Computed values

Compound & Space group & Case & Method & Remark & Result \\
\hline
TlMnSbI6 & P312 & (11-20) surface, 3.8 Å film & HSE06 & - & ionization energy 6.40 eV \\
SrAc2S2H4 & I4/mmm, No. 139 & - & r²SCAN & - & calculated smallest direct gap 2.387 eV \\
TaMoN & P4/nmm, No. 129 & Se-for-N substitution, 1 in 8 & r²SCAN & - & substitution energy 5.38 eV \\
D022 TiAl3 & I4/mmm & Pt substituting for Al (site 2 of 2), 1 in 27 & PBEsol & - & density of states within about 0.4 eV of the Fermi level 0.535 states/eV per atom \\
MgHg2Zn2Se5 & I-4m2, No. 119 & Be-for-Mg substitution, 1 in 5 & HSE06 & - & calculated widest gap near the Fermi level 1.336 eV; calculated gap between filled and empty levels 1.336 eV \\
CdSbI & P21/m & sheet, 2 layers & HSE06+D3(BJ) & - & ionization energy 5.59 eV \\
La3YGa4 & P4/mmm, No. 123 & neutral La vacancy (14-fold site), 32-atom cell & vdW-DF2 & - & density of states within about 0.4 eV of the Fermi level 0.803 states/eV per atom \\
RbH4VO2F4 & C2/c, No. 15 & neutral native H interstitial, 24-atom cell & r²SCAN & - & net spin moment of the cell 5 μB; largest spin moment on one atom 2.158 μB \\
V5Al(100) & Cmmm, No. 65 & 6.4 Å film & PBEsol & - & density of states within about 0.2 eV of the Fermi level 1.220 states/eV per atom \\
Pd3In & Pm-3m, No. 221 & - & r²SCAN & - & density of states within about 0.2 eV of the Fermi level 0.738 states/eV per atom; mean Fermi velocity 3.740 10⁵ m/s \\
MnCo2Al & Fm-3m & Pb substituting for Mn, 1 in 8 & r²SCAN & - & density of states within about 0.4 eV of the Fermi level 0.673 states/eV per atom; spin polarisation near the Fermi level 8.29 %; net spin moment of the cell 33.25 μB; largest spin moment on one atom 3.117 μB \\
YSiO(11-20) & R-3m, No. 166 & 5.6 Å film & r²SCAN & - & mean distance to the nearest neighbour 2.202 Å; distance between the film's outermost nuclei 3.847 Å; shortest distance between two atoms 2.140 Å \\
SrMgS2O8 & R-3, No. 148 & neutral O vacancy (4-fold site), 48-atom cell & PBEsol & - & calculated widest gap near the Fermi level 5.005 eV; calculated gap between filled and empty levels 5.005 eV \\
Ca2Sb2O7 & Fd-3m & Ge substituting for Sb, 1 in 8 & r²SCAN & - & lattice constant a 10.29 Å; mean distance from the doped site to its 6 nearest neighbours 1.914 Å; change in volume per atom -1.467 % \\
Co5Cu2(11-20) & R-3m, No. 166 & 6.2 Å film & BEEF-vdW & - & density of states within about 0.2 eV of the Fermi level 1.004 states/eV per atom; spin polarisation near the Fermi level -70.25 %; largest spin moment on one atom 1.854 μB \\
Y3CoAl3Sn2 & P-62m, No. 189 & - & MACE-MPA-0 (machine-learned potential) & - & formation energy -0.61 eV/atom \\
YSc2N & R-3m & (11-20) surface, 9.7 Å film & LDA & doubtful: it includes the strain energy of another functional's geometry & surface energy 1.64 J/m2 \\
Ti2NbMoC4 & R-3m, No. 166 & - & PBEsol & - & density of states within about 0.2 eV of the Fermi level 0.378 states/eV per atom; shear modulus (Hill average) 204.9 GPa; Young's modulus (Hill average) 502.0 GPa; elastic constant C11 574.2 GPa; elastic constant C12 151.6 GPa; elastic constant C13 189.2 GPa \\
RuCo3(11-20) & P-6m2, No. 187 & 5.1 Å film & PBEsol+DMFT & - & largest lasting moment of a d shell in the paramagnet 1.400 μB; largest instantaneous moment of a d shell 1.796 μB; mass enhancement of the quasiparticles 2.951 \\
VFe3 & Fmmm & - & r²SCAN & doubtful & density of states within about 0.4 eV of the Fermi level 0.541 states/eV per atom; spin polarisation near the Fermi level -46.29 %; largest spin moment on one atom 2.663 μB \\
Pt6AuCu5 & Immm, No. 71 & neutral Pt antisite on the Cu site (site 2 of 3), 36-atom cell, from the pure elements & HSE06 & doubtful: it includes the strain energy of another functional's geometry & formation energy 0.21 eV \\
CoCu2Al4 & - & (100) thin film, about 12 Å thick (on the ordered crystal's own axes), with Sn for the outermost Al & optB88-vdW & - & density of states within about 0.2 eV of the Fermi level 0.509 states/eV per atom \\
Ba2CaS3 & Immm, No. 71 & - & r²SCAN & - & calculated band gap 2.58 eV \\
WNi3Zn2 & P4/mmm & (110) surface, 11.3 Å film & r²SCAN & - & mean distance to the nearest neighbour 2.480 Å; distance between the film's outermost nuclei 9.651 Å; shortest distance between two atoms 2.416 Å \\
MgHfIr2(110) & P4/mmm, No. 123 & 11.4 Å film & SCAN+rVV10 & doubtful: it includes the strain energy of another functional's geometry & surface energy 2.61 J/m2 \\
Zr4FeNi & I422, No. 97 & Cu-for-Fe substitution, 1 in 4 & PBEsol & - & density of states within about 0.4 eV of the Fermi level 1.207 states/eV per atom \\
BaGa2Se2Te2 & Cccm, No. 66 & neutral Te antisite on the Ga site, 42-atom cell & GAM & - & calculated widest gap near the Fermi level 0.468 eV; calculated gap between filled and empty levels 0.000 eV \\
ScPd6Sn2 & P-62m & neutral O interstitial, 27-atom cell, from the pure elements & HSE06 & doubtful: it includes the strain energy of another functional's geometry & formation energy -1.05 eV \\
BeCdSe2 & Pna21, No. 33 & - & MACE-MPA-0+D3(BJ) (machine-learned potential) & - & formation energy -0.66 eV/atom \\
Mg2AgGaS4 & I-42m, No. 121 & - & LDA & - & mean electron effective mass 0.20 m_e \\
MoPd5Ag2 & I4/mmm, No. 139 & - & r²SCAN & - & density of states within about 0.4 eV of the Fermi level 0.697 states/eV per atom \\
KBaHgSb & F-43m, No. 216 & neutral Ba antisite on the K site, 32-atom cell & PBEsol & - & calculated widest gap near the Fermi level 0.739 eV; calculated gap between filled and empty levels 0.000 eV \\